DFT results

MACE-MPA-0+D3(BJ) (machine-learned potential) run on AgGaSe2 in P-4m2, Zn atom occupying a Ga lattice site (ZnGa), site fraction 1/8 finished: ΔE_sub = 0.25 eV
hybrid DFT (HSE06) run on SrSnS2 in P21/m, (100) surface, 8.4 Å film finished: valence band maximum below the vacuum level = 4.86 eV
DFT (r2SCAN) run on La2Rh3Zn(10-10) surface in P63/mmc, thickness t = 4.8 Å finished: electronic density of states near the Fermi level (within about 0.2 eV) = 0.968 states/eV per atom
SOGGA run on Sr2La2O5(001) surface in Cmce, thickness t = 10.2 Å (remark: doubtful: it includes the strain energy of another functional's geometry) finished: surface energy γ = 1.34 J m-2
OFR2 run on Ni2AuSn2Sb2 in R-3m, (10-11) surface, 11.0 Å film finished: work function Φ = 4.30 eV
PET-OMAD-S (machine-learned potential) run on Y3Sc3IrTe2 in P31m, neutral interstitial N atom (N_i), 27 atoms per supercell, pure elements as reference finished: E_f = -2.81 eV
hybrid DFT (HSE06) run on SrTa4O11 in P6322, Pb substituting for Ta (site 2 of 2), 1 in 8 (remark: doubtful) finished: net spin magnetization integrated over the cell = 0.500 Bohr magnetons, max. atomic spin moment ms = 0.065 Bohr magnetons
optPBE-vdW run on Cu8Pt3 in C2/m (remark: doubtful: it includes the strain energy of another functional's geometry) finished: heat of formation = -0.11 eV/atom
DFT (r2SCAN) run on Sn5BiSe6 in C2/m finished: unit-cell parameter a = 7.258 Å, b-axis length = 12.67 Å, cell length c = 7.599 Å
WC run on TaCu2Al in P4/mmm, (110) surface, 10.1 Å film finished: calculated electronic band gap = 0.00 eV
PET-OMat-S (machine-learned potential) run on CrZrCN in R3m (remark: not the ground state) finished: mean atomic volume = 10.8 Å^3/atom
DFT (r2SCAN) run on CoCu2Al in C2/m, (010) surface, 5.4 Å film finished: average nearest-neighbor distance ⟨dNN⟩ = 2.415 Å, slab thickness between the outermost nuclei = 4.039 Å, minimum nearest-neighbour distance = 2.386 Å